Simulation summary

With PBE, we obtain for In2Ga3AlN6 (space group P3m1, no. 156) (-1.6% biaxial strain in the (11-20) plane) a perpendicular strain ε⊥ along the (11-20) normal of 1.206 %.